{"compound": "LaZrTe3", "space_group": "C2/m", "method": "PBEsol", "elastic-constant Debye temperature TD [K]": 230.4}
{"compound": "TiAgAl2", "space_group": "I-4m2", "method": "PBEsol", "elastic-constant Debye temperature TD [K]": 413.9}
{"compound": "Sr4CuNi3Ge2Si2", "space_group": "Fmm2", "method": "MACE-MPA-0 (machine-learned potential)", "elastic-constant Debye temperature TD [K]": 229.7}
{"compound": "Sn5CdTe6", "space_group": "C2/m", "method": "PET-MAD-S 1.6 (machine-learned potential)", "elastic-constant Debye temperature TD [K]": 183.9}
{"compound": "La4As2TeS", "space_group": "Imma", "method": "PBEsol", "elastic-constant Debye temperature TD [K]": 269.4}
{"compound": "Au3Al3SeS5", "space_group": "Cm", "method": "r2SCAN", "elastic-constant Debye temperature TD [K]": 272.2}
{"compound": "Zr2AlN", "space_group": "C2/m", "method": "PBEsol", "elastic-constant Debye temperature TD [K]": 505.7}
{"compound": "Nb5Ru6Pd", "space_group": "Immm", "method": "PBEsol", "elastic-constant Debye temperature TD [K]": 367.2}